DFT results

Formula	Case	Theory	ΔE_ZPE for the barrier measured from the adsorbed state [eV]	Zero-point energy correction to the transition-state energy, relative to the separated reactants [eV]	Zero-point vibrational energy correction to the adsorption energy before reaction [eV]	Zero-point energy correction to the reaction energy, from separated reactants to product [eV]
Si(100)-(2×1), with one H on each dimer atom	etch step (*O)(*Si)(*SiH)SiH + HCl(g) → (*O)(*Si)SiHCl + *SiH2 (HCl breaking the Si-Si dimer bond; O inserted in one of its back bonds), 1.18 nm² cell	r2SCAN+rVV10	-0.07	-0.03	0.05	0.07